First-principles data

Compound  Space group  System  Method  Calculated electronic band gap [eV]
orthorhombic Al<sub>2</sub>SSe<sub>2</sub>  #44  (100) slab, 11.4 Å slab  hybrid DFT (HSE06)  3.4